DFT results

With r2SCAN molecular dynamics, we obtain for the recoil ejection of Al from the surface of initially clean Al(100) surface with F at a coverage of 0.8 × 10¹⁴ cm⁻² (θ = 0° kick along the outward normal to Al, 4.996 eV, anchored by 8 Al-Al and 1 Al-F bonds, 1.16 Å below the highest atom, 1.27 nm² cell, 0 K, single trajectory) a net upward shift of the aluminum atom 81.45 fs into the trajectory of 3.51 Å, a net upward shift of the aluminum atom 102.83 fs into the trajectory of 4.07 Å and a net upward shift of the aluminum atom 125.72 fs into the trajectory of 4.56 Å.